Compound & Symmetry & System & Method & Remark & Result & experimental value \\
\hline
Ca/Hf co-doped rocksalt Al$_{0.75}$Sc$_{0.25}$N with 2.08% Ca and 2.08% Hf on the cation sites & - & zero external stress, random alloy modelled by one Al$_{34}$Sc$_{12}$HfCaN$_{48}$ SQS & DFT-PBEsol & not checked against measurements & a-axis length 4.203 Å & - \\
Ruddlesden-Popper phase Ca$_2$TiO$_4$ & - & stress-free, space group Pbca, the ideal Ruddlesden-Popper cell's axes a ≤ b & r2SCAN+rVV10 & - & unit-cell dimension a 3.802 Å; unit-cell edge length b 3.802 Å; lattice parameter c 11.886 Å; volume per formula unit 85.90 Å^3 & - \\
Sc-doped wurtzite GaN with Sc on 8.33% of cation sites & - & (0001) epitaxial film, +2% biaxial strain, alloy modeled by one Ga$_{44}$Sc$_4$N$_{48}$ SQS & r2SCAN+rVV10 & not checked against measurements & a-axis length 3.270 Å; lattice constant c 5.124 Å & - \\
layered hexagonal AlN alloyed with B and Y (12.5% and 12.5% of the cation sublattice, respectively), flat layers imposed & - & zero external stress, random alloy modelled by one Al$_{36}$B$_6$Y$_6$N$_{48}$ SQS & DFT-PBEsol & not checked against measurements & a-axis length 3.402 Å; lattice constant c 4.181 Å & - \\
wurtzite AlN with Zn on 25% of the cation sites and Ti on 25% of the cation sites & - & stress-free, one quasi-random Al24Zn12Ti12N48 cell & DFT-PBEsol & not checked against measurements & a-axis length 3.193 Å; lattice constant c 5.059 Å & - \\
Ruddlesden-Popper phase Ca$_3$Ti$_2$O$_7$ & - & (001) film at +2% biaxial strain, space group Cmc21, the ideal Ruddlesden-Popper cell's axes a ≤ b & DFT-PBEsol & not checked against measurements & unit-cell dimension a 3.903 Å; unit-cell edge length b 3.903 Å; lattice parameter c 18.915 Å; volume per formula unit 144.09 Å^3; mean metal–anion–metal bridging angle between octahedra 155.8 ° & - \\
wurtzite AlN co-doped with B (4.17% of cation sites) and Gd (4.17% of cation sites) & - & zero external stress, random alloy modelled by one Al$_{44}$B$_2$Gd$_2$N$_{48}$ SQS & hybrid DFT (HSE06) & not checked against measurements & a-axis length 3.113 Å; lattice constant c 4.976 Å & - \\
La-doped polar orthorhombic (Pca2_1) HfO$_2$ with La on 6.25% of cation sites, compensating vacancies on 1.56% and uncompensated vacancies on 1.56% of the O sites & - & zero external stress, random alloy modelled by one Hf$_{30}$La$_2$O$_{62}$ SQS & r2SCAN+rVV10 & not checked against measurements & a-axis length 5.257 Å; cell parameter b 5.036 Å; lattice constant c 5.083 Å & - \\
Y-doped wurtzite AlN with Y on 33.3% of cation sites & - & (0001) epitaxial film, 0% biaxial strain, alloy modeled by one Al$_{32}$Y$_{16}$N$_{48}$ SQS & DFT (LDA) & not checked against measurements & a-axis length 3.325 Å; lattice constant c 5.107 Å & - \\
Mg/Hf co-doped rocksalt AlN with 4.17% Mg and 4.17% Hf on the cation sites & - & zero external stress, random alloy modelled by one Al$_{44}$Mg$_2$Hf$_2$N$_{48}$ SQS & DFT-PBEsol & not checked against measurements & a-axis length 4.087 Å & - \\
rock salt AlN with Cr on 33.3% of the cation sites & - & stress-free, one quasi-random Al32Cr16N48 cell & DFT (r2SCAN) & not checked against measurements; an electronic state is unsure & a-axis length 4.091 Å & - \\
layered hexagonal Al$_{0.75}$Sc$_{0.25}$N doped with 8.33 cat% Ga, held flat & - & zero external stress, random alloy modelled by one Al$_{32}$Sc$_{12}$Ga$_4$N$_{48}$ SQS & DFT (r2SCAN) & - & a-axis length 3.401 Å; lattice constant c 4.288 Å & - \\
layered hexagonal GaN doped with 50 cat% Sc, held flat & - & epitaxial constraint: wurtzite-phase (0001), biaxial strain +3%, single quasirandom configuration, Ga$_{24}$Sc$_{24}$N$_{48}$ & DFT (r2SCAN) & not checked against measurements & a-axis length 3.485 Å; lattice constant c 4.575 Å & - \\
ScNi & Pm-3m & - & DFT-PBEsol & - & unit cell dimension a 3.1222 Å & a = 3.171 Å (CsCl type) \\
ZrO$_2$:Ti (Pca2₁, Ti on 6.25% of cation sites) & - & zero external stress, random alloy modelled by one Zr$_{30}$Ti$_2$O$_{64}$ SQS & hybrid DFT (HSE06) & not checked against measurements & a-axis length 5.276 Å; cell parameter b 5.038 Å; lattice constant c 5.071 Å & - \\
polar o-ZrO$_2$ with 6.25% of the cations replaced by Sc and 1.56% of the O sites left vacant as compensation & - & (001) epitaxial film, +3% biaxial strain, alloy modeled by one Zr$_{30}$Sc$_2$O$_{63}$ SQS & r2SCAN+rVV10 & not checked against measurements & a-axis length 5.418 Å; cell parameter b 5.212 Å; lattice constant c 5.011 Å & - \\
Sb-doped wurtzite GaN with Sb on 25% of cation sites & - & zero external stress, random alloy modelled by one Ga$_{36}$Sb$_{12}$N$_{48}$ SQS & hybrid DFT (HSE06) & not checked against measurements & a-axis length 3.319 Å; lattice constant c 5.292 Å & - \\
rutile TiO$_2$/SiO$_2$ (110) superlattice & - & 3 and 1 cation planes in turn, stress-free, space group Pmmm, the ideal rutile cell's axes a ≤ b & DFT (LDA) & not checked against measurements; functionals give different space groups & unit-cell dimension a 4.477 Å; unit-cell edge length b 4.477 Å; lattice parameter c 2.853 Å; volume per formula unit 28.60 Å^3; max(abs(α − 90°), abs(β − 90°), abs(γ − 90°)) 0.2 ° & - \\
anatase TiO2 with 2 Al for Ti and 1 O vacancy in 8 formula units & - & lowest arrangement found, (001) film at -2% biaxial strain, space group P1, the ideal anatase cell's axes a ≤ b & DFT (LDA) & not checked against measurements; the anatase cell is partly reconstructed; functionals give different forms of the anatase cell & unit-cell dimension a 3.324 Å; unit-cell edge length b 3.506 Å; lattice parameter c 10.238 Å; volume per formula unit 28.49 Å^3; max(abs(α − 90°), abs(β − 90°), abs(γ − 90°)) 16.2 ° & - \\
layered hexagonal GaN alloyed with Mg and Ta (25% and 12.5% of the cation sublattice, respectively), flat layers imposed & - & zero external stress, random alloy modelled by one Ga$_{30}$Mg$_{12}$Ta$_6$N$_{48}$ SQS & r2SCAN+rVV10 & not checked against measurements & a-axis length 3.422 Å; lattice constant c 4.493 Å & - \\
rutile TiO$_2$ supercell (8 formula units) with 1 Ta substituting for Ti and 1 N for O & - & most stable of the configurations tested, unstressed, monoclinic Cm, axes as in ideal rutile with a ≤ b & DFT (LDA) & not checked against measurements & unit-cell dimension a 4.582 Å; unit-cell edge length b 4.582 Å; lattice parameter c 2.947 Å; volume per formula unit 30.94 Å^3; max(abs(α − 90°), abs(β − 90°), abs(γ − 90°)) 0.3 ° & - \\
perovskite SrTiO3 & - & (001) film at -2% biaxial strain, space group I4cm, pseudocubic axes a ≤ b & r2SCAN+rVV10 & not checked against measurements & unit-cell dimension a 3.819 Å; unit-cell edge length b 3.819 Å; lattice parameter c 3.985 Å; volume per formula unit 58.12 Å^3; mean metal–anion–metal bridging angle between octahedra 170.0 ° & - \\
anatase polymorph of TiO$_2$ & - & (112)-oriented film under +0.5% biaxial strain, space group C2/c, axes of the ideal anatase cell with a ≤ b & DFT-PBEsol & not checked against measurements & unit-cell dimension a 3.772 Å; unit-cell edge length b 3.772 Å; lattice parameter c 9.581 Å; volume per formula unit 34.08 Å^3; max(abs(α − 90°), abs(β − 90°), abs(γ − 90°)) 0.5 ° & - \\
wurtzite AlN co-doped with Zn (16.7% of cation sites) and Zr (16.7% of cation sites) & - & (0001) epitaxial film, -3% biaxial strain, alloy modeled by one Al$_{32}$Zn$_8$Zr$_8$N$_{48}$ SQS & DFT-PBEsol & not checked against measurements & a-axis length 3.128 Å; lattice constant c 5.196 Å & - \\